At the DD-PBE0 on HSE06 geometries level, Fe_{Ga}-N_{i} in gallium mononitride (charge 0, spin 2, about Cs symmetry, nucleus: Ga with 4 N at 1.93 to 1.96 Å, 3.18 Å from the atom with the most spin, mean of 2 alike) shows a quadrupole coupling eQVzz/h of ⁶⁹Ga of -4.56 MHz and a net spin on the atom (in its Voronoi cell) of 0.007 electrons.